Calculated properties

## LaCuSn (P63/mmc), r2SCAN structure
PBEsol results
ballistic conductance per unit area across the (0001) plane: 0.0955 ×10¹⁵ S/m²
ballistic conductance per unit area across the (10-10) plane: 0.172 ×10¹⁵ S/m²
ballistic conductance per unit area across the (11-20) plane: 0.176 ×10¹⁵ S/m²
ballistic conductance per unit area across the (10-11) plane: 0.167 ×10¹⁵ S/m²

## Y2Pt (Pnma), r2SCAN structure, axes b < a < c
r²SCAN with spin–orbit coupling results
ballistic conductance per unit area across the (001) plane: 0.261 ×10¹⁵ S/m²
ballistic conductance per unit area across the (100) plane: 0.219 ×10¹⁵ S/m²
ballistic conductance per unit area across the (010) plane: 0.393 ×10¹⁵ S/m²
ballistic conductance per unit area across the (110) plane: 0.350 ×10¹⁵ S/m²
ballistic conductance per unit area across the (101) plane: 0.240 ×10¹⁵ S/m²
ballistic conductance per unit area across the (011) plane: 0.373 ×10¹⁵ S/m²

## LaPtIn (P-62m), r2SCAN structure
HSE06 results
ballistic conductance per unit area across the (0001) plane: 0.521 ×10¹⁵ S/m²
ballistic conductance per unit area across the (10-10) plane: 0.325 ×10¹⁵ S/m²
ballistic conductance per unit area across the (11-20) plane: 0.322 ×10¹⁵ S/m²
ballistic conductance per unit area across the (10-11) plane: 0.488 ×10¹⁵ S/m²

## La3Pd4Zn4 (Immm), r2SCAN structure, axes a < b < c
r2SCAN results
ballistic conductance per unit area across the (001) plane: 0.319 ×10¹⁵ S/m²
ballistic conductance per unit area across the (100) plane: 0.499 ×10¹⁵ S/m²
ballistic conductance per unit area across the (010) plane: 0.395 ×10¹⁵ S/m²
ballistic conductance per unit area across the (110) plane: 0.495 ×10¹⁵ S/m²
ballistic conductance per unit area across the (101) plane: 0.493 ×10¹⁵ S/m²
ballistic conductance per unit area across the (011) plane: 0.381 ×10¹⁵ S/m²

## MgNi2Sn (Fm-3m), r2SCAN structure
r²SCAN with spin–orbit coupling results
ballistic conductance per unit area across the (001) plane: 0.899 ×10¹⁵ S/m²
ballistic conductance per unit area across the (110) plane: 0.909 ×10¹⁵ S/m²
ballistic conductance per unit area across the (111) plane: 0.930 ×10¹⁵ S/m²

## Ba2BiSb2 (Immm), r2SCAN structure, axes a < b < c
HSE06 results
remark: without dispersion, so weakly bound layers or chains may lie too far apart
ballistic conductance per unit area across the (111) plane: 0.286 ×10¹⁵ S/m²

## Pt2NiGe (Fmmm), r2SCAN structure, axes a < b < c
r2SCAN results
ballistic conductance per unit area across the (001) plane: 0.151 ×10¹⁵ S/m²
ballistic conductance per unit area across the (100) plane: 0.136 ×10¹⁵ S/m²
ballistic conductance per unit area across the (010) plane: 0.164 ×10¹⁵ S/m²
ballistic conductance per unit area across the (110) plane: 0.163 ×10¹⁵ S/m²
ballistic conductance per unit area across the (101) plane: 0.154 ×10¹⁵ S/m²
ballistic conductance per unit area across the (011) plane: 0.164 ×10¹⁵ S/m²

## Mo3Ir (Pm-3n), r2SCAN structure
HSE06 results
remark: the lattice has imaginary phonons at 295 K in one or more functionals
ballistic conductance per unit area across the (001) plane: 0.663 ×10¹⁵ S/m²
ballistic conductance per unit area across the (110) plane: 0.715 ×10¹⁵ S/m²
ballistic conductance per unit area across the (111) plane: 0.744 ×10¹⁵ S/m²

## Lu3SnC (Pm-3m), r2SCAN structure
r²SCAN with spin–orbit coupling results
ballistic conductance per unit area across the (001) plane: 0.389 ×10¹⁵ S/m²
ballistic conductance per unit area across the (110) plane: 0.348 ×10¹⁵ S/m²
ballistic conductance per unit area across the (111) plane: 0.345 ×10¹⁵ S/m²

## Lu3Ir3Ga8 (Immm), r2SCAN structure, axes a < b < c
HSE06 results
ballistic conductance per unit area across the (111) plane: 0.392 ×10¹⁵ S/m²

## TiSb2 (I4/mcm), r2SCAN structure
PBEsol results
ballistic conductance per unit area across the (001) plane: 0.116 ×10¹⁵ S/m²
ballistic conductance per unit area across the (100) plane: 0.0980 ×10¹⁵ S/m²
ballistic conductance per unit area across the (110) plane: 0.0963 ×10¹⁵ S/m²
ballistic conductance per unit area across the (101) plane: 0.110 ×10¹⁵ S/m²
ballistic conductance per unit area across the (111) plane: 0.109 ×10¹⁵ S/m²

## Sc3SnB (Pm-3m), r2SCAN structure
r²SCAN with spin–orbit coupling results
ballistic conductance per unit area across the (001) plane: 0.125 ×10¹⁵ S/m²
ballistic conductance per unit area across the (110) plane: 0.124 ×10¹⁵ S/m²
ballistic conductance per unit area across the (111) plane: 0.128 ×10¹⁵ S/m²

## LaPd (Cmcm), r2SCAN structure, axes a < c < b
LAK results
ballistic conductance per unit area across the (111) plane: 0.652 ×10¹⁵ S/m²

## NiCuSb2 (P-3m1)
HSE06 results
remark: not checked against measurements
ballistic conductance per unit area across the (0001) plane: 0.533 ×10¹⁵ S/m²
ballistic conductance per unit area across the (10-10) plane: 0.681 ×10¹⁵ S/m²
ballistic conductance per unit area across the (11-20) plane: 0.691 ×10¹⁵ S/m²
ballistic conductance per unit area across the (10-11) plane: 0.624 ×10¹⁵ S/m²
ballistic conductance per area, mean over all planes: 0.631 ×10¹⁵ S/m²

## W2OsB2 (Pnnm), r2SCAN structure, axes c < a < b
PBEsol results
ballistic conductance per unit area across the (001) plane: 0.658 ×10¹⁵ S/m²
ballistic conductance per unit area across the (100) plane: 0.426 ×10¹⁵ S/m²
ballistic conductance per unit area across the (010) plane: 0.519 ×10¹⁵ S/m²
ballistic conductance per unit area across the (110) plane: 0.470 ×10¹⁵ S/m²
ballistic conductance per unit area across the (101) plane: 0.621 ×10¹⁵ S/m²
ballistic conductance per unit area across the (011) plane: 0.648 ×10¹⁵ S/m²

## CoBe12 (I4/mmm), r2SCAN structure
r2SCAN results
ballistic conductance per unit area across the (001) plane: 0.374 ×10¹⁵ S/m²
ballistic conductance per unit area across the (100) plane: 0.362 ×10¹⁵ S/m²
ballistic conductance per unit area across the (110) plane: 0.356 ×10¹⁵ S/m²
ballistic conductance per unit area across the (101) plane: 0.387 ×10¹⁵ S/m²
ballistic conductance per unit area across the (111) plane: 0.393 ×10¹⁵ S/m²

## LiRuGa2 (Fm-3m)
LAK results
remark: not checked against measurements
ballistic conductance per unit area across the (001) plane: 0.850 ×10¹⁵ S/m²
ballistic conductance per unit area across the (110) plane: 0.851 ×10¹⁵ S/m²
ballistic conductance per unit area across the (111) plane: 0.846 ×10¹⁵ S/m²
ballistic conductance per area, mean over all planes: 0.851 ×10¹⁵ S/m²

## antifluorite Ir2P
r²SCAN with spin–orbit coupling results
remark: not checked against measurements; the lattice has imaginary phonons at 295 K in one or more functionals
ballistic conductance per unit area across the (001) plane: 0.797 ×10¹⁵ S/m²
ballistic conductance per unit area across the (110) plane: 0.794 ×10¹⁵ S/m²
ballistic conductance per unit area across the (111) plane: 0.812 ×10¹⁵ S/m²
ballistic conductance per area, mean over all planes: 0.796 ×10¹⁵ S/m²

## RuAl6 (Cmcm), r2SCAN structure, axes b < a < c
HSE06 results
ballistic conductance per unit area across the (111) plane: 0.316 ×10¹⁵ S/m²

## Na2AuSn3 (P63/mmc), r2SCAN structure
r²SCAN with spin–orbit coupling results
ballistic conductance per unit area across the (0001) plane: 0.0888 ×10¹⁵ S/m²
ballistic conductance per unit area across the (10-10) plane: 0.0880 ×10¹⁵ S/m²
ballistic conductance per unit area across the (11-20) plane: 0.0919 ×10¹⁵ S/m²
ballistic conductance per unit area across the (10-11) plane: 0.0864 ×10¹⁵ S/m²

## Li2PdSb (F-43m), r2SCAN structure
r2SCAN results
ballistic conductance per unit area across the (001) plane: 0.624 ×10¹⁵ S/m²
ballistic conductance per unit area across the (110) plane: 0.632 ×10¹⁵ S/m²
ballistic conductance per unit area across the (111) plane: 0.659 ×10¹⁵ S/m²

## rock-salt LuS (Fm-3m), r2SCAN structure
LAK results
ballistic conductance per unit area across the (001) plane: 0.744 ×10¹⁵ S/m²
ballistic conductance per unit area across the (110) plane: 0.813 ×10¹⁵ S/m²
ballistic conductance per unit area across the (111) plane: 0.839 ×10¹⁵ S/m²

## NbPdSi (Pnma), r2SCAN structure, axes b < a < c
r2SCAN results
ballistic conductance per unit area across the (001) plane: 0.415 ×10¹⁵ S/m²
ballistic conductance per unit area across the (100) plane: 0.405 ×10¹⁵ S/m²
ballistic conductance per unit area across the (010) plane: 0.390 ×10¹⁵ S/m²
ballistic conductance per unit area across the (110) plane: 0.386 ×10¹⁵ S/m²
ballistic conductance per unit area across the (101) plane: 0.417 ×10¹⁵ S/m²
ballistic conductance per unit area across the (011) plane: 0.385 ×10¹⁵ S/m²

## Sc3RhC4 (Immm), r2SCAN structure, axes a < b < c
PBEsol results
remark: the lattice has imaginary phonons at 295 K in one or more functionals
ballistic conductance per unit area across the (001) plane: 0.135 ×10¹⁵ S/m²
ballistic conductance per unit area across the (100) plane: 0.523 ×10¹⁵ S/m²
ballistic conductance per unit area across the (010) plane: 0.563 ×10¹⁵ S/m²
ballistic conductance per unit area across the (110) plane: 0.525 ×10¹⁵ S/m²
ballistic conductance per unit area across the (101) plane: 0.507 ×10¹⁵ S/m²
ballistic conductance per unit area across the (011) plane: 0.536 ×10¹⁵ S/m²

## pyrite-type NiAs2 (Pa-3), r2SCAN structure
PBEsol results
ballistic conductance per unit area across the (001) plane: 0.269 ×10¹⁵ S/m²
ballistic conductance per unit area across the (110) plane: 0.269 ×10¹⁵ S/m²
ballistic conductance per unit area across the (111) plane: 0.269 ×10¹⁵ S/m²

## C15 Laves phase BaPd2 (Fd-3m), r2SCAN structure
r2SCAN results
ballistic conductance per unit area across the (001) plane: 0.128 ×10¹⁵ S/m²
ballistic conductance per unit area across the (110) plane: 0.130 ×10¹⁵ S/m²
ballistic conductance per unit area across the (111) plane: 0.135 ×10¹⁵ S/m²

## BaSn (Cmcm), r2SCAN structure, axes c < a < b
r²SCAN with spin–orbit coupling results
ballistic conductance per unit area across the (001) plane: 0.124 ×10¹⁵ S/m²
ballistic conductance per unit area across the (100) plane: 0.0868 ×10¹⁵ S/m²
ballistic conductance per unit area across the (010) plane: 0.0420 ×10¹⁵ S/m²
ballistic conductance per unit area across the (110) plane: 0.0838 ×10¹⁵ S/m²
ballistic conductance per unit area across the (101) plane: 0.111 ×10¹⁵ S/m²
ballistic conductance per unit area across the (011) plane: 0.117 ×10¹⁵ S/m²

## Cd3In (Pm-3m)
RPBE results
remark: not checked against measurements; the lattice has imaginary phonons at 295 K in one or more functionals
ballistic conductance per unit area across the (001) plane: 0.786 ×10¹⁵ S/m²
ballistic conductance per unit area across the (110) plane: 0.782 ×10¹⁵ S/m²
ballistic conductance per unit area across the (111) plane: 0.781 ×10¹⁵ S/m²
ballistic conductance per area, mean over all planes: 0.782 ×10¹⁵ S/m²

## BaPtSb (P-6m2), r2SCAN structure
r²SCAN with spin–orbit coupling results
remark: without dispersion, so weakly bound layers or chains may lie too far apart
ballistic conductance per unit area across the (0001) plane: 0.159 ×10¹⁵ S/m²
ballistic conductance per unit area across the (10-10) plane: 0.493 ×10¹⁵ S/m²
ballistic conductance per unit area across the (11-20) plane: 0.509 ×10¹⁵ S/m²
ballistic conductance per unit area across the (10-11) plane: 0.412 ×10¹⁵ S/m²

## LuAl (Pbcm), r2SCAN structure, axes c < a < b
r2SCAN results
ballistic conductance per unit area across the (001) plane: 0.424 ×10¹⁵ S/m²
ballistic conductance per unit area across the (100) plane: 0.261 ×10¹⁵ S/m²
ballistic conductance per unit area across the (010) plane: 0.286 ×10¹⁵ S/m²
ballistic conductance per unit area across the (110) plane: 0.280 ×10¹⁵ S/m²
ballistic conductance per unit area across the (101) plane: 0.360 ×10¹⁵ S/m²
ballistic conductance per unit area across the (011) plane: 0.395 ×10¹⁵ S/m²

## hcp Pb (P63/mmc), r2SCAN structure
PBEsol results
ballistic conductance per unit area across the (0001) plane: 0.892 ×10¹⁵ S/m²
ballistic conductance per unit area across the (10-10) plane: 0.833 ×10¹⁵ S/m²
ballistic conductance per unit area across the (11-20) plane: 0.806 ×10¹⁵ S/m²
ballistic conductance per unit area across the (10-11) plane: 0.882 ×10¹⁵ S/m²

## full-Heusler YPd2Pb, r2SCAN structure
PBEsol results
remark: the lattice has imaginary phonons at 295 K in one or more functionals
ballistic conductance per unit area across the (001) plane: 0.570 ×10¹⁵ S/m²
ballistic conductance per unit area across the (110) plane: 0.567 ×10¹⁵ S/m²
ballistic conductance per unit area across the (111) plane: 0.580 ×10¹⁵ S/m²